Computed values

Calculations on the (11-20) surface of CsAuF6 [R-3m] (12.1 Å film) with DFT (r2SCAN) yield a calculated band gap of 2.80 eV.
With DFT-PBEsol, we obtain for the (100) surface of KNa2P [Pmmn] (14.7 Å film) a calculated band gap of 0.19 eV.
Calculations on the (001) surface of Fe2Pd8Au [C2/m] (11.8 Å film) with HSE12 yield a calculated band gap of 0.00 eV.
With hybrid DFT (HSE06), we obtain for a film with its surfaces parallel to the (100) planes of NbW₈ (about 10 Å thick, with Mo for the outermost W) a calculated band gap of 0.00 eV.